Simulation summary

r2SCAN+rVV10 run on rock-salt MgO with 2 B for Mg and 2 N for O in 16 formula units, lowest arrangement found, stress-free, space group Cc (remark: not checked against measurements; the rock-salt cell is probably only metastable) finished: effective coordination number of B = 3, Δr_max(B) from the ideal site = 1.01 Å, Δr_max(N) from the ideal site = 0.23 Å, Δr_max(O) from the ideal site = 0.39 Å